Simulation summary

Compound  Functional  Remark  Thermochemical threshold at 0 K [eV]
gas-phase dissociative ionization e⁻ + Ti(OMe)4(OMe2) → Ti(OMe)3(OMe2)⁺ + OCH3 + 2 e⁻  B2GP-PLYP-D3(BJ)//ωB97X-D3(BJ)  not checked against measurements  8.75